Calculated properties

Calculations on the (010) surface of CaLa₂HfO₆ [P2₁/c, No. 14] (film 11.9 angstroms in thickness) with DFT-HSE06 yield a surface energy of 1.04 J/m2.

With r2SCAN+SOC, we obtain for the (100) surface of TaIr2Cu [I4/mmm] (7.9 Å film) (remark: doubtful: it includes the strain energy of another functional's geometry) a surface energy of 3.01 J/m2.

Calculations on the (110) surface of Ti₅Rh₄Pt [P4/mmm, No. 123] (film 8.2 angstroms in thickness) with HISS (remark: doubtful: it includes the strain energy of another functional's geometry) yield a surface energy of 2.15 J/m2.

With DFT-r2SCAN, we obtain for the (100) surface of Zr₃CP [Cmcm, No. 63] (film 5.2 angstroms in thickness) a surface energy of 2.52 J/m2.

With EAM (force field), we obtain for the (010) surface of TiCoNi₄Al₄ [Cm, No. 8] (film 8.1 angstroms in thickness) a surface energy of 1.21 J/m2.

With DFT-PBEsol, we obtain for the (10-10) surface of Sc₃Ru₃BP₂ [P-62m, No. 189] (film 11.3 angstroms in thickness) a surface energy of 2.28 J/m2.

With DFT-r2SCAN, we obtain for the (010) surface of MgRh3In2 [Cmmm] (6.7 Å film) a surface energy of 1.59 J/m2.

With DFT-PBEsol, we obtain for the (010) surface of Sc₃NO₃ [P2₁/m, No. 11] (film 7.8 angstroms in thickness) a surface energy of 1.98 J/m2.

Calculations on the (11-20) surface of La₂NiTiO₆ [R-3, No. 148] (film 5.6 angstroms in thickness) with DFT-PBEsol (remark: not the ground state) yield a surface energy of 1.02 J/m2.

Calculations on the (11-20) surface of Na₄CdAs₂ [R-3m, No. 166] (film 7.7 angstroms in thickness) with r2SCAN+D3(BJ) (remark: doubtful: it includes the strain energy of another functional's geometry) yield a surface energy of 0.50 J/m2.

Calculations on the (110) surface of VWGe₄ [C2/m, No. 12] (film 6.1 angstroms in thickness) with DFT-r2SCAN yield a surface energy of 1.64 J/m2.

With HISS, we obtain for the (100) surface of ScHfSn [P4/nmm, No. 129] (film 6.3 angstroms in thickness) (remark: doubtful: it includes the strain energy of another functional's geometry) a surface energy of 1.74 J/m2.

With DFT-PBEsol, we obtain for the (110) surface of Co₄PtNi [Pmm2, No. 25] (film 8.2 angstroms in thickness) a surface energy of 2.22 J/m2.

Calculations on the (100) surface of HfTiNi2 [P21/m] (4.7 Å film) with DFT-HSE06 (remark: doubtful: it includes the strain energy of another functional's geometry) yield a surface energy of 1.83 J/m2.

With r2SCAN+D3(BJ)-ATM, we obtain for the (11-20) surface of Zr₂VC [P6₃/mmc, No. 194] (film 6.4 angstroms in thickness) (remark: doubtful) a surface energy of 1.86 J/m2.

Calculations on the (100) surface of Fr₂PtH₂ [I4/mmm, No. 139] (film 6.6 angstroms in thickness) with DFT-r2SCAN yield a surface energy of 0.56 J/m2.

Calculations on the (100) surface of AgCuSb [I4/mmm] (8.3 Å film) with MACE-MPA-0 (machine-learned potential) yield a surface energy of 0.62 J/m2.

Calculations on the (11-20) surface of Ni₃Ag₃Sn₂ [R-3m, No. 166] (film 4.3 angstroms in thickness) with DFT-HSE06 (remark: doubtful: it includes the strain energy of another functional's geometry) yield a surface energy of 1.05 J/m2.

With DFT-HSE06, we obtain for the (11-20) surface of PdNi2InSb [P3m1] (8.4 Å film) (remark: doubtful: it includes the strain energy of another functional's geometry) a surface energy of 1.11 J/m2.

With DFT (LDA), we obtain for the (100) surface of SrMgPdSi2 [I-4m2] (4.2 Å film) (remark: doubtful: it includes the strain energy of another functional's geometry) a surface energy of 1.15 J/m2.

Calculations on the (11-20) surface of InAlSbAs [P3m1, No. 156] (film 4.3 angstroms in thickness) with DFT-r2SCAN yield a surface energy of 0.47 J/m2.

With DFT-r2SCAN, we obtain for the (10-10) surface of ScRuIn [P-62m, No. 189] (film 10.9 angstroms in thickness) a surface energy of 1.47 J/m2.

Calculations on the (010) surface of Pb₂SnSe₃ [Cmmm, No. 65] (film 9.1 angstroms in thickness) with WC (remark: doubtful: it includes the strain energy of another functional's geometry) yield a surface energy of 0.34 J/m2.

Calculations on the (101) surface of V₂MoRu₃ [P4/mmm, No. 123] (film 11.1 angstroms in thickness) with DFT-r2SCAN (remark: doubtful: it includes the strain energy of another functional's geometry) yield a surface energy of 2.53 J/m2.

With DFT (LDA), we obtain for the (111) surface of L12 TiRh₃ (film 6.6 angstroms in thickness) (remark: doubtful: it includes the strain energy of another functional's geometry) a surface energy of 2.68 J/m2.

As measured, Pd (fcc, Fm-3m) has a mean surface energy of 2.1 J/m². Calculations on the (0001) surface of Pd [R-3m, No. 166] (film 4.5 angstroms in thickness) with WC (remark: doubtful: it includes the strain energy of another functional's geometry) yield a surface energy of 1.61 J/m2.

With DFT-r2SCAN, we obtain for the (11-20) surface of RuNi₂Cu [R3m, No. 160] (film 3.8 angstroms in thickness) a surface energy of 2.30 J/m2.

Calculations on the (110) surface of Ir₃Ni₇ [C2/m, No. 12] (film 10.4 angstroms in thickness) with SevenNet-l3i5 (machine-learned potential) yield a surface energy of 2.85 J/m2.

With PET-MAD-S 1.6 (machine-learned potential), we obtain for the (110) surface of PbS₂ [Pa-3, No. 205] (film 9.7 angstroms in thickness) a surface energy of 0.29 J/m2.

With DFT (LDA), we obtain for the (100) surface of La₂OSe₂ [Cmc2₁, No. 36] (film 4.2 angstroms in thickness) (remark: doubtful: it includes the strain energy of another functional's geometry) a surface energy of 0.70 J/m2.

Calculations on the (10-11) surface of CoPd [R-3m, No. 166] (film 9.1 angstroms in thickness) with DFT-r2SCAN (remark: doubtful: it includes the strain energy of another functional's geometry) yield a surface energy of 1.59 J/m2.

Calculations on the (100) surface of Cd₂Hg₃Te₅ [Imm2, No. 44] (film 4.6 angstroms in thickness) with MACE-MPA-0 (machine-learned potential) yield a surface energy of 0.10 J/m2.